Computed values

amorphous form of InGaZnO4, In atom (bonded to 5 O; 3.92 Å from the defect) at interstitial H (charge +1; as a hydroxyl; nearest metals Zn at 2.2 Å, In at 2.5 Å, In at 2.6 Å, Ga at 2.6 Å and In at 2.7 Å) by LAK on r2SCAN geometries (remark: such values missed their lab check, which had only other elements; a learned potential made the glass) → ¹¹⁵In NMR quadrupolar coupling parameter C_Q 236 MHz